We ran r²SCAN+rVV10 on Rb2KUSe4 (No. 10) and found that its mean Bader basin volume (Rb) is 30.0 Å³, its mean Bader basin volume (K) is 20.6 Å³, its mean Bader basin volume (U) is 20.5 Å³ and its mean Bader basin volume (Se) is 40.8 Å³.
We ran r²SCAN+rVV10 on Ba8RhPt3 (No. 166) and found that its mean interband ε2 from 800 to 2500 nm is 17.